Computed values

NaZnNiF6 (sodium zinc nickel fluoride) (P1) by r2SCAN+U → energy of formation -2.36 eV/atom